Computed values

cubic FeAl (space group Pm-3m), cleavage along the (211) plane, cut through a single atomic layer, its atoms shared between the two halves, giving one Al-terminated and one Fe-terminated face / PBEsol on rescaled r2SCAN geometries (remark: not checked against measurements) / work of cleavage into two relaxed (1×1) surfaces: 5.35 J m-2
cubic Cu (space group Fm-3m), cleavage along a (111) plane doped with Ag at Cu sites, Ag coverage 2.01 atoms nm⁻² or 1 per 9 primitive 1×1 cells, no net cell charge, cleavage through a 2.06 Å interlayer gap / r2SCAN+rVV10 on r2SCAN geometries (remark: not checked against measurements) / rigid ΔW_sep per Ag atom (doped minus pure crystal): -0.43 eV / critical stress σ_c for rigid cleavage, estimated at the r²SCAN peak-stress opening: 23.1 GPa / relative change in peak traction compared with the pure crystal, estimated at the r2SCAN peak opening: -4.0 %
vacuum-separated Hf0.5Zr0.5O2 (010) slab containing 6 cation planes and constructed from the non-centrosymmetric orthorhombic structure (space group Pca2_1), [001] polar axis, layer-by-layer Hf/Zr ordering, adsorbate-free (1×2) cell / r2SCAN+rVV10 (remark: not checked against measurements; it may have no barrier to the lower form; only metastable) / mean M–(μ_2-O) bond distance on the face with the higher vacuum energy level: 1.97 Å / average Bader charge of 2-fold cation-coordinated oxygen at the higher-vacuum-level surface: -1.23 e / mean M–(μ_3-O) bond distance on the face with the higher vacuum energy level: 2.12 Å / average Bader charge of 3-fold cation-coordinated oxygen at the higher-vacuum-level surface: -1.35 e / mean M–(μ_4-O) bond distance on the face with the higher vacuum energy level: 2.24 Å / average Bader charge of 4-fold cation-coordinated oxygen at the higher-vacuum-level surface: -1.37 e
C2H5 on Ru(0001) with 0.6 p-cymene nm⁻² preadsorbed, 1.59 nm² cell, cymene: p-cymene / rev-vdW-DF2 / net Bader charge of the adsorbate: -0.29 e / work function change upon adsorption, ΔΦ: -0.21 eV / top harmonic vibrational frequency of the adsorbed species: 3015 1/cm
GaSb (F-43m) with Sn on 1.56% of the Ga sites (2.7×10²⁰ cm⁻³), periodic array of neutral dopants, at the undoped r2SCAN+rVV10 lattice, no spin-orbit coupling / LAK on r2SCAN geometries (remark: not checked against measurements) / band velocity renormalization v/v_undoped at the Fermi surface (corrected for Brillouin-zone folding): 0.97 / band-unfolding weight on the Fermi surface: 89 % / Sn-derived fraction of the band at the Fermi level E_F: 5.1 % / Fermi-surface band character from the original atom on the dopant site, before substitution: 0.8 %
cubic RhAl (space group Pm-3m), Ta incorporated on the Rh sublattice / RPBE on r2SCAN geometries / magnetic moment on the Ta atom: 0 Bohr magnetons
Ge(100)-(2×1):H,OH with one of each on every dimer and all OH along the same edge of the row, surface Ge atom (bonded to O and 2 Ge, and to F of the adsorbate; 1.7 Å below the adsorbate-free surface's top heavy atom) beside reacted XeF2 (split into Xe (with no bond to the surface) and 2 × F (on Ge)), surface coverage 0.78 nm⁻² / HSE06 ΔSCF on r2SCAN+rVV10 geometries (remark: its lab check passed, but had no case like this; a 3p hole stands in for the 3d one; other products may be lower) / binding energy E_b of the germanium 3d5/2 level with respect to the vacuum level of the surface without adsorbates (calibrated to one measured line): 35.31 eV / XPS chemical shift of Ge 3d5/2 from the substrate component: 1.36 eV
a-GeSe, reaction Ge-Ge + NH3 → Ge-NH2 + H-Ge of one molecule with one Ge-Ge bond, at one 2.6 Å bond picked as typical, with the attacked Ge bonded to 3 Se and 1 Ge, and the leaving Ge to 2 Se and 1 Ge at angles of 94° and 103° to the bond, in the product / r2SCAN+rVV10 (remark: a learned potential made the glass; the attacked bond doesn't fully break) / Bader effective charge of the Ge being attacked: 1.10 e / QTAIM charge of the leaving Ge atom: 0.78 e / Bader charge on the N atom of the molecule: -1.36 e / QTAIM charge of the transferred H atom: -0.30 e
an O vacancy near the interface of SiO2 on the polar faces of GaN, 1.1 Å into the amorphous SiO2 from interface 2, the N face, (000-1), of GaN against SiO2, total charge +1, reaction: Si-H-Si → Si-Si + H on a nearby anion / DFT (r2SCAN) (remark: one path at one site in one model; only H's modes are counted; not checked against measurements) / ΔZPE of the forward barrier for H: -0.071 eV / zero-point energy contribution to the forward reaction barrier for deuterium: -0.050 eV / zero-point vibrational energy correction to the reverse activation barrier, ordinary hydrogen (¹H): -0.139 eV / ΔZPE‡_rev (D): -0.098 eV / zero-point energy of the products minus that of the reactants, with hydrogen: 0.068 eV / zero-point energy contribution to ΔE of reaction, with deuterium: 0.048 eV
HfO2/SiO2 dielectric stack on the (001) surface of Si0.75Ge0.25 constrained in plane to the Si lattice constant, Si vacancy with added 3 H (charge 0; spin moment 1 μB; 2.9 Å into the Si0.75Ge0.25 from the Si0.75Ge0.25/SiO2 interface at the channel's upper face; nearest its centre are H at 1.0 Å, H at 1.2 Å and H at 1.2 Å) in a stack / PBEsol on HSE06 geometries (remark: atoms' shifts narrowly missed their lab check; one small model of the interface; the alloy is an ordered stand-in) / change in Si 2p binding energy on introducing the defect (initial-state model, single atom, lower in value of 2 kinds of site 2.5 Å from the defect centre): -0.32 eV / defect-induced Si 2p core-level binding energy shift (initial-state approximation, single atom at 2.5 Å from the defect centre, higher-valued of 2 groups there): -0.23 eV / defect-induced initial-state ΔE_B(Si 2p) for one atom at a distance of 2.6 Å from the defect center: -0.14 eV / defect-induced initial-state ΔE_B(Si 2p) for one atom at a distance of 2.7 Å from the defect center: -0.30 eV / defect-induced ΔE_B(Si 2p) (initial state, averaged over 2 atoms 3.8 Å from the defect center): 0.01 eV / defect-induced initial-state ΔE_B(Ge 2p) for one atom at a distance of 3.8 Å from the defect center: -0.01 eV
amorphous In-Ga oxide (In:Ga = 3:1), In atom (with a share of the trapped electrons; neighbours O at 2.06, 2.13, 2.23 and 2.27 Å; nearest metal In at 2.71 Å; 2.03 Å from the defect) at an O vacancy with one H 3.7 Å away (charge -1; as H on metal; the missing O was bonded to 2 In and 1 Ga; the metals nearest to the vacant site are In at 2.0 Å, In at 2.0 Å, In at 3.4 Å, In at 3.4 Å and In at 3.5 Å) / DFT (r2SCAN) (remark: not checked against measurements; a learned potential made the glass; metals trap two of the electrons, and in HSE06 such forms are almost never as stable as charge +1; without the cell's charged background, about 0.2 eV higher per unit of positive charge; with the core hole its sign may differ) / initial-state In 1s core-level shift (CLS) from the mean In binding energy in the defect-free film: 0.14 eV / change in the atom's initial-state In 1s binding energy on introducing the defect: 0.16 eV
adsorbate-free Nb(110) surface, ordered monolayer of the thiol C12H26S (R-SH → RS* + ½ H2, R = dodecyl), 4.34 × 10¹⁴ molecules/cm², 1 per cell / optB88-vdW on rev-vdW-DF2 geometries (remark: not checked against measurements) / energy change per molecule on reaction of the gas with the uncoated surface (negative if energy is released): -4.01 eV
fluorinated wurtzite ZnO(10-10), with 11.9 F per nm², surface Zn atom (bonded to 2 F and O, and to N of the adsorbate; 0.2 Å below the adsorbate-free surface's top heavy atom) beside intact adsorbed aniline, coverage 0.75 per nm² / HSE06 ΔSCF on r2SCAN+rVV10 geometries (remark: its lab check passed, but had no case like this; the surface is metastable, as it has a lower form; a bond of the surface opens) / XPS chemical shift of Zn 2p3/2 from the substrate component: 0.76 eV
CH3NHCH2CH2N(CH3)CH3* → CH3N(CH3)CH2CH2NCH3* + H* on the Al-terminated NiAl(100) surface / rev-vdW-DF2 / N-H bond length in the transition state (breaking bond): 1.50 Å / abs(ν_imag) at the TS, rigid slab: 1245 1/cm / q_ads(TS), net Bader charge: -1.09 e / ΔE_ZPE‡ for the forward reaction: -0.24 eV
In substituting for Ir in amorphous Ir45Ta55, mean of the per-site values / RPBE on r2SCAN geometries (remark: not checked against measurements; a learned potential made the glass; only 2 sites gave a value) / E_sub (vs. bulk In and bulk Ir): 1.73 eV
Zn2SnO4 (P4122) with 6.25% Zr substitution for Zn (1.5×10²¹ cm⁻³), dopants: neutral and periodic, site neighbors: 6 O, lattice: undoped r2SCAN, site symmetry: 2, SOC: off / TASK on r2SCAN geometries (remark: not checked against measurements; another form is close in energy, and other methods may prefer it) / Fermi level position with respect to the conduction band edge (E_F − E_c): 1.706 eV
monoclinic P21/c ZrO2 with 6.25% cation-site Ba doping and 3.12% of O sites vacant for charge compensation, in-plane lattice fixed to the polar phase's (001) plane at 0% biaxial strain, most stable orientation of this phase, one Zr30Ba2O62 special quasirandom structure / HSE06 on r2SCAN+rVV10 geometries (remark: not checked against measurements) / energy above the polar Pca2_1 film: -27.5 meV per formula unit
cubic Ta (space group Im-3m), substitutional Fe on the Ta site at the 1/2⟨111⟩ edge dislocation, b = 1/2⟨111⟩, line direction ⟨112⟩, slip plane (110), defect spacing of 8.0 Å along the line / DFT (PBEsol) / Fe nearest-neighbour distance at the dislocation core: 2.40 Å / net charge of Fe at the dislocation core from Löwdin population analysis: 0.36 e / distance from the dislocation core center to the most stable site: 1.3 Å / percentage excess in Voronoi volume at its preferred site in the pristine core: -3.2 %
CH3CH2CH* → CH3CH2C* + H* on the Si-terminated Mo5Si3(110) surface / RPBE//rev-vdW-DF2 / E_a from the adsorbed reactant: 0.64 eV
reaction of PtClI(CO)2 with HI to form PtI2(CO)2 and HCl in the gas phase / ωB97M-V//ωB97X-D3(BJ) (remark: this method missed its lab check on activation energies) / H(TS) − H(separated reactants) at 298 K on the singlet (S = 0) surface: 45.6 kJ mol⁻¹
gas-phase dissociative ionization e⁻ + CrCp(NH2) → CrCp + NH2⁺ + 2 e⁻ / CCSD(T)//ωB97X-D3(BJ) (remark: not checked against measurements) / thermochemical threshold E_th(0 K): 15.08 eV
wurtzite AlN (space group P63mc), Ti on Al's site next to Zn on Al's site, charge -1, spin 1/2, about Cs symmetry, nucleus: Zn with 4 N at 2.00 to 2.05 Å, part of the defect, 2.95 Å from the atom with the most spin / r2SCAN on HSE06 geometries / C_Q(⁶⁷Zn): 9.91 MHz / atomic spin population (Voronoi partitioning): 0.003 electrons
o-HfO2 (space group Pca2_1), C incorporated on the O sublattice, O site surrounded by 4 Hf atoms averaging 2.18 Å away, m_tot(q = +4) = 0 μB, m_tot(q = +3) = 1 μB, q = +3 not in its ground-state configuration / HSE06 + one-dimensional multiphonon theory (remark: it has rearranged away from the named sites; from an extrapolated curve; near or past the s-wave limit, so it only shows fast capture; such values missed their lab check badly, and real capture can be far faster) / direct multiphonon-emission cross section for conduction-band electron capture at 300 K, q = +4: 3.2e-13 cm² / direct multiphonon-emission cross section for conduction-band electron capture at 150 K, q = +4: 4.5e-13 cm² / direct multiphonon-emission cross section for conduction-band electron capture at 450 K, q = +4: 2.6e-13 cm² / electron trapping coefficient at 300 K via direct multiphonon emission, trap charge state +4 prior to capture: 2.7e-06 cm³/s / apparent activation energy for thermally activated electron capture, from σ_n(T) near 300 K, capture at charge +4: -0.01 eV
prereaction complex for the insertion SnCl2(g) + SiHCl(g) → Sn(SiHCl2)Cl(g), calculated as a singlet / ωB97M-V//ωB97X-D3(BJ) (remark: not checked against measurements) / enthalpy minus the summed enthalpies of the isolated reactants, all at 298 K: -108.6 kJ mol⁻¹